{"compound": "La2MnPd3Sb4", "space_group": "C222", "system": "In-for-Sb substitution (site 2 of 3), 1/12 substitution", "method": "r2SCAN", "remark": "not the ground state", "N(E) within ~0.4 eV of EF [states/eV per atom]": 0.378, "electron spin polarization in an energy window around EF [%]": -9.50, "net spin magnetization integrated over the cell [μ_B]": 13.37, "largest atomic spin magnetic moment [μ_B]": 4.194}
{"compound": "Ni2PTe2", "space_group": "P63/mmc", "system": "freestanding sheet, 2 layers thick", "method": "LDA", "N(E) within ~0.2 eV of EF [states/eV per atom]": 0.550}